According to r2SCAN, hexagonal NiPdSi(10-10) surface (space group P-62m, no. 189) (15.9 Å thick) has a D(E) averaged from about 0.2 eV below to about 0.2 eV above E_F of 0.287 states/eV per atom. According to PBE, a Mo-on-Fe substitution in tetragonal As₂BaCoFe (space group I-4m2, no. 119) (1 in every 5 substituted) has a substitution energy E_sub of 0.29 eV. According to PBE+D3(BJ), a 2D slab of monoclinic PtSe₄Zr (space group P2/m, no. 10) (1-layer-thick film) has a mean nearest-neighbour distance of 2.581 angstrom, an out-of-plane distance between the outermost atoms of 3.257 angstrom, a lattice constant a of 3.735 angstrom and a b lattice parameter of 6.074 angstrom. At the PBEsol level, a neutral vacancy on the Fe sublattice in L12 FePd₃ (space group Pm-3m, no. 221) (32-atom host supercell, Fe-rich regime) shows a formation enthalpy of 1.44 eV. At the PBEsol level, Cd substituting for Al in RuCoAl2 (space group Fm-3m) (1 in 16) (remark: doubtful) shows a substitution energy E_sub of 2.96 eV. At the PBE+rVV10L level, Hf2TiZrS8 (space group P2/m) (remark: doubtful: it includes the strain energy of another functional's geometry) shows a mixing energy relative to Hf₃ZrS₈ and Ti₃ZrS₈ in the P2/m structure of 8.546 meV atom⁻¹. At the PBEsol level, a neutral vacancy on the Ag sublattice (site 2 of 3) in trigonal Ag₃BrCl₅Li₃ (space group P3m1, no. 156) (cell size N_atoms = 36) shows a net spin magnetization integrated over the cell of 0.996 μB and a maximum site-projected spin moment of 0.091 μB. At the r²SCAN+D4 level, a sheet of Sb2SeTe2 (space group R3m) (3 layers) (remark: doubtful) shows an ionisation energy of 5.35 eV. At the PBEsol level, orthorhombic Ge₄NbTi (space group F222, no. 22) shows an atomic volume of 15.7 A^3/atom. At the MACE-MPA-0 (machine-learned potential) level, orthorhombic Mo₂N₃Zr (space group Cmc2₁, no. 36) (remark: without LO-TO splitting) shows a highest phonon wavenumber at q = 0 (without LO–TO splitting) of 574 cm^-1. According to PBE, a neutral native S interstitial in orthorhombic ordered SnS₁.₅Te₀.₅ (space group Ima2, no. 46) (cell size N_atoms = 24) has a max. displacement of host atoms of 0.909 angstrom. At the PBEsol level, a N-on-O substitution (site 6 of 9) in rhombohedral alite (C3S) (1 in every 15 substituted) shows a substitution energy E_sub of 5.54 eV. At the MACE-MPA-0 (machine-learned potential) level, tetragonal HfSrZn₂ (space group P4/mmm, no. 123) shows a G_VRH of 31.88 GPa, an E_VRH of 78.73 GPa, an elastic stiffness constant C11 of 73.73 GPa, an elastic stiffness constant C12 of 32.93 GPa, an elastic stiffness constant C13 of 33.04 GPa and an elastic stiffness constant C33 of 105.6 GPa. According to PBEsol, tetragonal O₄TiV(100) surface (space group I-4m2, no. 119) (7.5 Å thick) has a mean nearest-neighbour distance of 1.823 angstrom, a separation of the film's two opposite outermost atomic planes of 6.138 angstrom and a shortest nearest-neighbor distance of 1.724 angstrom. According to r2SCAN, hexagonal CuLiS(11-20) surface (space group P6₃/mmc, no. 194) (5.8 Å thick) has a theoretical bandgap energy of 2.29 eV. Experimentally, CuLiS (phase not stated) has an optical gap of 2.5 eV (assuming forbidden direct transition, sputtered film, optical transmission and reflection). According to PW91, hexagonal titanium(II) sulfide(11-20) surface (space group P-6m2, no. 187) (6.4 Å thick) has a D(E) averaged from about 0.2 eV below to about 0.2 eV above E_F of 0.876 states/eV per atom. According to PW91, a neutral Ca-on-Sb antisite (site 1 of 3) in Ca2AuAgSb4 (space group P-4m2) (32-atom cell, from the pure elements) (remark: doubtful: it includes the strain energy of another functional's geometry) has a formation enthalpy of -0.38 eV. According to LDA, a 2D slab of orthorhombic lead monoxide (1-layer-thick film) has an ionisation energy of 5.10 eV. According to LDA, a P-on-S substitution in rhombohedral indium sulphide (space group R-3c, no. 167) (1 in every 18 substituted) has a net spin magnetization integrated over the cell of 0.998 μB and a maximum site-projected spin moment of 0.434 μB. According to PW91, a neutral vacancy on the Li sublattice (next to 3 Ag, 3 Al, 7 Li and 1 Sn) in rhombohedral AgAlLi₅Sn (space group R3m, no. 160) (cell size N_atoms = 32) has a D(E) averaged from about 0.4 eV below to about 0.4 eV above E_F of 0.336 states/eV per atom. According to HSE06@PBE, a sheet of As2Se3 (space group P21/c) (2 layers) has a theoretical bandgap energy of 1.79 eV. When bulk As2Se3 (P21/c) is measured, the band gap is 2.1 eV (crystalline). According to PBEsol, hexagonal CCrMoN (space group P-6m2, no. 187) has a lattice constant a of 2.767 angstrom and a c-axis length of 10.84 angstrom. At the revPBE level, a neutral In-on-Sb antisite defect (site 3 of 4) in orthorhombic AlIn₅Sb₆ (space group Pmm2, no. 25) (24-atom cell, chemical potentials of the pure elements) (remark: doubtful: it includes the strain energy of another functional's geometry) shows a formation enthalpy of 1.35 eV. At the PBE level, monoclinic ordered Cd₀.₇₅Zn₀.₂₅Se₀.₅Te₀.₅(010) surface (space group Cm, no. 8) (8.9 Å thick) shows a mean nearest-neighbour distance of 2.605 angstrom, a separation of the film's two opposite outermost atomic planes of 7.572 angstrom and a shortest nearest-neighbor distance of 2.429 angstrom.